First-principles data

formula & space group & theory & result \\
\hline
vanadium(IV) telluride & C2/m, no. 12 & r2SCAN+rVV10 & plasma frequency 2.91 eV; root-mean-square Fermi velocity 4.11 ×10⁵ m/s; interconnect figure of merit ρλ 29.2 ×10⁻¹⁶ Ω m²; plasma frequency along the direction where it is lowest 2.21 eV; Drude plasma energy (maximum over directions) 3.42 eV; ρ$_{0λ}$ along the best axis 20.0 ×10⁻¹⁶ Ω m² \\
KInThBr6 & P-31c & r2SCAN+rVV10 & energy above the ground-state hull 42 meV per atom; cohesive energy (E$_{coh}$) 3.76 eV/atom; density ρ 4.08 g/cm³; formation energy with SOC -1.668 eV/atom \\
intermetallic Ni$_2$InGa$_5$ & Immm, no. 71 & r²SCAN & unscreened Drude plasma energy 5.91 eV; minimum unscreened ħω_p over polarizations 4.29 eV; lowest plasmon frequency 14.47 eV; localised surface plasmon Q factor (−ε$_1$/ε$_2$) for 633 nm light 0.28; solar absorptance α$_s$ (opaque) 32 %; daylight transmission at 10 nm thickness 17 % \\
KSn2Se4 & Cm & r2SCAN+rVV10 & d$_{NN}$(Sn–Se) 2.48 angstrom; d$_{NN}$(K–Se) 3.27 angstrom \\
C$_6$H$_{20}$CuN$_4$O$_6$ & P$\bar{1}$, no. 2 & HSE & highest Cu on-site moment magnitude within atom-centered spheres 0.70 μ_B \\
intermetallic ZrTiMoPd & F$\bar{4}$3m, no. 216 & r²SCAN & elastic constant C$_{11}$ 280 GPa; elastic constant C$_{12}$ 114 GPa; elastic constant C$_{44}$ 60.4 GPa \\
magnesium palladium phosphide (MgPd$_8$P$_2$) & C2/m, no. 12 & r²SCAN & imaginary dielectric function ε$_2$ (interband only) at 3 eV 10; imaginary dielectric function ε$_2$ (interband only) at 5 eV 6.0 \\
neptunium plutonium oxide (NpPu$_4$O$_{10}$) & I4/m, no. 87 & r²SCAN & energy above the ground-state hull 0.0 meV per atom; cohesive energy (E$_{coh}$) 6.66 eV/atom; density ρ 11.56 g/cm³; formation energy with SOC -3.636 eV/atom \\